formula	symmetry	case	functional	remark	result
B20 nickel monosilicide	P213	tin on the silicon site, doped with 12.5% tin	r2SCAN+rVV10	-	average DOS within approximately ±0.4 eV of the Fermi level 0.342 states/eV per atom
Co4InS8 (001)	F-43m	14.4-Å-thick slab	HSE06	doubtful: it includes the strain energy of another functional's geometry	surface energy γ 0.33 J m⁻²
VPt12Pd3	P4/mmm	-	rev-vdW-DF2	-	average DOS within approximately ±0.4 eV of the Fermi level 1.363 states/eV per atom
CoNi (010)	Pnma	7.9-Å-thick slab	HSE03	-	average DOS within approximately ±0.2 eV of the Fermi level 0.300 states/eV per atom; spin polarization near the Fermi level -9.05 %; maximum site-projected spin moment 2.176 μ_B
RhIn2	Fm-3m	-	PBEsol	-	frequency of the lowest Γ-point optical mode (negative values denote imaginary frequencies) 144.7 1/cm
Pt3Pd7	C2/m	(100) surface, 20.6 Å film	LDA	doubtful: it includes the strain energy of another functional's geometry	surface energy γ 2.55 J m⁻²
ordered Si0.25Ge0.75S	C2	-	LDA	doubtful: it includes the strain energy of another functional's geometry	heat of formation -0.31 eV/atom
ordered W0.2Mo0.8Se2	Cm	nanosheet, thickness 1 layer	rVV10	-	harmonic mean of the directional hole effective masses 0.622 m₀
silver indium telluride (010)	Pna21	9.1-Å-thick slab	PBEsol	-	E_vac − E_VBM 5.21 eV
La3RhPt2In3	P31m	tin on the indium site, substitution level 1/9	PBEsol	-	energy of substitution -0.49 eV
ordered Sc0.4In0.2Al0.4N	Imm2	neutral missing nitrogen atom (next to 4 Al and 2 Sc), cell size N_atoms = 50	HSE06	-	calculated energy of the lowest unoccupied state relative to the highest occupied state 0.000 eV
VMo3 (110)	Fm-3m	8.7-Å-thick slab	r2SCAN	-	surface energy γ 3.03 J m⁻²
ordered LaYAl0.5Ga1.5	P-4m2	-	HSE06	doubtful: it includes the strain energy of another functional's geometry	mixing enthalpy with respect to Fm-3m LaYAl2 and Fm-3m LaYGa2 3.917 meV per atom
Mg5BeNiO8	Immm	-	HSE12	-	bulk modulus B_0 165 GPa
Sr6IrRh	Amm2	neutral missing strontium atom (site 3 of 4), cell size N_atoms = 24	rev-vdW-DF2	-	average DOS within approximately ±0.4 eV of the Fermi level 0.601 states/eV per atom
Ta2NbCo9 (0001)	R-3m	12.3-Å-thick slab	r2SCAN	-	E_vac − E_F 4.99 eV
Ni4Zn	-	(110) slab, film thickness ~12 Å, {210}-oriented with respect to the parent cubic axes, Pt in place of the outermost Ni	r2SCAN	-	calculated energy band gap 0.00 eV
alpha-chromium	-	substitutional lutetium impurity, substitution level 1/32	PBEsol	-	average DOS within approximately ±0.4 eV of the Fermi level 0.740 states/eV per atom
ScNb2B4 (010)	Immm	8.4-Å-thick slab	r2SCAN+rVV10	-	average DOS within approximately ±0.2 eV of the Fermi level 0.600 states/eV per atom
Ta2Se	P4/nmm	zirconium on the tantalum site (14-fold site), substitution level 1/16	vdW-DF-cx	doubtful: it includes the strain energy of another functional's geometry	energy of substitution 0.07 eV
BaCa3Al8	P3m1	neutral Ca-on-Al antisite (site 2 of 4), 36-atom cell, from the pure elements	HSE06	doubtful: it includes the strain energy of another functional's geometry	formation energy 0.96 eV
Ba2CuO3	Immm	zirconium on the barium site, substitution level 1/10	PBEsol	-	average DOS within approximately ±0.4 eV of the Fermi level 0.199 states/eV per atom
LaOH (11-20)	R-3m	10.0-Å-thick slab	HSE06	-	calculated energy band gap 3.56 eV
BaMnRhP2	I-4m2	iron on the manganese site, substitution level 1/5	r2SCAN	-	energy of substitution 0.01 eV